## CaCu4In2Sn (R-3m)
DFT (r2SCAN) results
DOS near E_F (about ±0.2 eV): 0.369 states/eV per atom